beryllium iodide (BeI2) (Ibam, No. 72), temperature: 300 by Boltzmann equation in r2SCAN+rVV10 -> mean lattice thermal conductivity in r2SCAN with dispersion forces at 300 K 1.48 W/(m K), lattice thermal conductivity in its worst direction at 300 K by the Boltzmann equation in r2SCAN 0.51 W/(m K), ratio of the best direction's lattice thermal conductivity to the worst's at 300 K by the Boltzmann equation in r2SCAN 6.62, mean width of the phonons, as a share of their frequency, at 300 K by the Boltzmann equation in r2SCAN 2.69 %, share of the lattice thermal conductivity that is tunnelling between modes at 300 K by the Boltzmann equation in r2SCAN 5.90 %
CuRbSe4 (P212121, No. 19), temperature: 300 by Boltzmann equation in r2SCAN+rVV10 -> mean lattice thermal conductivity in r2SCAN with dispersion forces at 300 K 0.72 W/(m K), lattice thermal conductivity in its worst direction at 300 K by the Boltzmann equation in r2SCAN 0.44 W/(m K), ratio of the best direction's lattice thermal conductivity to the worst's at 300 K by the Boltzmann equation in r2SCAN 2.92, mean width of the phonons, as a share of their frequency, at 300 K by the Boltzmann equation in r2SCAN 3.61 %, share of the lattice thermal conductivity that is tunnelling between modes at 300 K by the Boltzmann equation in r2SCAN 14.78 %
Pb8InCs5 (R-3m, No. 166), temperature: 300 by Boltzmann equation in r2SCAN+rVV10 -> mean lattice thermal conductivity in r2SCAN with dispersion forces at 300 K 0.21 W/(m K), lattice thermal conductivity in its worst direction at 300 K by the Boltzmann equation in r2SCAN 0.19 W/(m K), ratio of the best direction's lattice thermal conductivity to the worst's at 300 K by the Boltzmann equation in r2SCAN 1.20, mean width of the phonons, as a share of their frequency, at 300 K by the Boltzmann equation in r2SCAN 5.45 %, share of the lattice thermal conductivity that is tunnelling between modes at 300 K by the Boltzmann equation in r2SCAN 22.38 %
praseodymium oxyselenide (Pr2O2Se) (P-3m1, No. 164), temperature: 300 by Boltzmann equation in r2SCAN+rVV10 -> mean lattice thermal conductivity in r2SCAN with dispersion forces at 300 K 14.9 W/(m K), lattice thermal conductivity in its worst direction at 300 K by the Boltzmann equation in r2SCAN 11.63 W/(m K), ratio of the best direction's lattice thermal conductivity to the worst's at 300 K by the Boltzmann equation in r2SCAN 1.42, mean width of the phonons, as a share of their frequency, at 300 K by the Boltzmann equation in r2SCAN 1.10 %, share of the lattice thermal conductivity that is tunnelling between modes at 300 K by the Boltzmann equation in r2SCAN 1.00 %
Al5BeC2N3 (R3m, No. 160), temperature: 300 by Boltzmann equation in r2SCAN+rVV10 -> mean lattice thermal conductivity in r2SCAN with dispersion forces at 300 K 41.2 W/(m K), lattice thermal conductivity in its worst direction at 300 K by the Boltzmann equation in r2SCAN 33.32 W/(m K), ratio of the best direction's lattice thermal conductivity to the worst's at 300 K by the Boltzmann equation in r2SCAN 1.36, mean width of the phonons, as a share of their frequency, at 300 K by the Boltzmann equation in r2SCAN 1.00 %, share of the lattice thermal conductivity that is tunnelling between modes at 300 K by the Boltzmann equation in r2SCAN 0.73 %
CrBS3 (R-3c, No. 167), temperature: 300 by Boltzmann equation in r2SCAN+rVV10 (remark: without scattering by spins) -> mean lattice thermal conductivity in r2SCAN with dispersion forces at 300 K 17.4 W/(m K), lattice thermal conductivity in its worst direction at 300 K by the Boltzmann equation in r2SCAN 16.96 W/(m K), ratio of the best direction's lattice thermal conductivity to the worst's at 300 K by the Boltzmann equation in r2SCAN 1.07
zincblende boron nitride, temperature: 300 by Boltzmann equation in r2SCAN+rVV10 -> mean lattice thermal conductivity in r2SCAN with dispersion forces at 300 K 867.9 W/(m K), lattice thermal conductivity in its worst direction at 300 K by the Boltzmann equation in r2SCAN 867.87 W/(m K), ratio of the best direction's lattice thermal conductivity to the worst's at 300 K by the Boltzmann equation in r2SCAN 1.00, mean width of the phonons, as a share of their frequency, at 300 K by the Boltzmann equation in r2SCAN 0.00 %, share of the lattice thermal conductivity that is tunnelling between modes at 300 K by the Boltzmann equation in r2SCAN 0.00 %; vs measured: thermal conductivity 760 W/(m K) (cubic, 300 K)
Ga3AsSe3 (R3m), temperature: 300 by Boltzmann equation in r2SCAN+rVV10 -> mean lattice thermal conductivity in r2SCAN with dispersion forces at 300 K 9.9 W/(m K), lattice thermal conductivity in its worst direction at 300 K by the Boltzmann equation in r2SCAN 9.56 W/(m K), ratio of the best direction's lattice thermal conductivity to the worst's at 300 K by the Boltzmann equation in r2SCAN 1.12, mean width of the phonons, as a share of their frequency, at 300 K by the Boltzmann equation in r2SCAN 0.68 %, share of the lattice thermal conductivity that is tunnelling between modes at 300 K by the Boltzmann equation in r2SCAN 1.11 %
CuBS (R3m, No. 160), temperature: 300 by Boltzmann equation in r2SCAN+D4 -> mean lattice thermal conductivity in r2SCAN with dispersion forces at 300 K 36.0 W/(m K), lattice thermal conductivity in its worst direction at 300 K by the Boltzmann equation in r2SCAN 27.28 W/(m K), ratio of the best direction's lattice thermal conductivity to the worst's at 300 K by the Boltzmann equation in r2SCAN 1.50, mean width of the phonons, as a share of their frequency, at 300 K by the Boltzmann equation in r2SCAN 5.61 %, share of the lattice thermal conductivity that is tunnelling between modes at 300 K by the Boltzmann equation in r2SCAN 0.32 %
InCs2Sb2 (Cmcm, No. 63), temperature: 300 by Boltzmann equation in r2SCAN+rVV10 -> mean lattice thermal conductivity in r2SCAN with dispersion forces at 300 K 0.28 W/(m K), lattice thermal conductivity in its worst direction at 300 K by the Boltzmann equation in r2SCAN 0.15 W/(m K), ratio of the best direction's lattice thermal conductivity to the worst's at 300 K by the Boltzmann equation in r2SCAN 2.64, mean width of the phonons, as a share of their frequency, at 300 K by the Boltzmann equation in r2SCAN 4.88 %, share of the lattice thermal conductivity that is tunnelling between modes at 300 K by the Boltzmann equation in r2SCAN 30.67 %
PtSiS (Pca21, No. 29), temperature: 300 by Boltzmann equation in r2SCAN+rVV10 -> mean lattice thermal conductivity in r2SCAN with dispersion forces at 300 K 37.1 W/(m K), lattice thermal conductivity in its worst direction at 300 K by the Boltzmann equation in r2SCAN 28.92 W/(m K), ratio of the best direction's lattice thermal conductivity to the worst's at 300 K by the Boltzmann equation in r2SCAN 1.48, mean width of the phonons, as a share of their frequency, at 300 K by the Boltzmann equation in r2SCAN 0.21 %, share of the lattice thermal conductivity that is tunnelling between modes at 300 K by the Boltzmann equation in r2SCAN 0.14 %
Zr2Ru4SnGe (P4/mmm), temperature: 300 by Boltzmann equation in r2SCAN+rVV10 (remark: without scattering by electrons) -> mean lattice thermal conductivity in r2SCAN with dispersion forces at 300 K 17.2 W/(m K), lattice thermal conductivity in its worst direction at 300 K by the Boltzmann equation in r2SCAN 16.93 W/(m K), ratio of the best direction's lattice thermal conductivity to the worst's at 300 K by the Boltzmann equation in r2SCAN 1.02
InCTe (P-6m2, No. 187), temperature: 300 by Boltzmann equation in r2SCAN+rVV10 (remark: without scattering by electrons) -> mean lattice thermal conductivity in r2SCAN with dispersion forces at 300 K 56.1 W/(m K), lattice thermal conductivity in its worst direction at 300 K by the Boltzmann equation in r2SCAN 0.70 W/(m K), ratio of the best direction's lattice thermal conductivity to the worst's at 300 K by the Boltzmann equation in r2SCAN 119.50
magnesium polonide (MgPo) (F-43m, No. 216), temperature: 300 by Boltzmann equation in r2SCAN+rVV10 -> mean lattice thermal conductivity in r2SCAN with dispersion forces at 300 K 8.19 W/(m K), lattice thermal conductivity in its worst direction at 300 K by the Boltzmann equation in r2SCAN 8.19 W/(m K), ratio of the best direction's lattice thermal conductivity to the worst's at 300 K by the Boltzmann equation in r2SCAN 1.00, mean width of the phonons, as a share of their frequency, at 300 K by the Boltzmann equation in r2SCAN 2.10 %, share of the lattice thermal conductivity that is tunnelling between modes at 300 K by the Boltzmann equation in r2SCAN 1.10 %
TlCsGe2Te4 (P21/c, No. 14), temperature: 300 by Boltzmann equation in r2SCAN+rVV10 -> mean lattice thermal conductivity in r2SCAN with dispersion forces at 300 K 0.36 W/(m K), lattice thermal conductivity in its worst direction at 300 K by the Boltzmann equation in r2SCAN 0.28 W/(m K), ratio of the best direction's lattice thermal conductivity to the worst's at 300 K by the Boltzmann equation in r2SCAN 1.63, mean width of the phonons, as a share of their frequency, at 300 K by the Boltzmann equation in r2SCAN 3.45 %, share of the lattice thermal conductivity that is tunnelling between modes at 300 K by the Boltzmann equation in r2SCAN 27.19 %
MoBS3 (P-3m1), temperature: 300 by Boltzmann equation in r2SCAN+rVV10 -> mean lattice thermal conductivity in r2SCAN with dispersion forces at 300 K 79.0 W/(m K), mean width of the phonons, as a share of their frequency, at 300 K by the Boltzmann equation in r2SCAN 0.23 %, share of the lattice thermal conductivity that is tunnelling between modes at 300 K by the Boltzmann equation in r2SCAN 0.15 %